Calculated properties

When LaAuSb2 (P4/nmm) is calculated with vdW-DF2, the ΔEf is -0.67 eV atom⁻¹.